Calculated properties

| Formula | System | Functional | Remark | Defect formation energy, q = -1 [eV] |
|---|---|---|---|---|
| O_i in amorphous InGaZnO4 generated with a cooling rate of 3 K/ps | at a site where it rests at charge 0 as a peroxide ion, with O bonded to Ga at 2.04 Å, Zn at 2.13 Å, In at 2.27 Å, and O bonded to In at 2.16 Å, In at 2.20 Å, Fermi level at the conduction band minimum, against ½O2 | r2SCAN | a learned potential made the glass; not checked against measurements, and a related check on crystals missed; a single hole may be bound too weakly; one site in one model | 0.09 |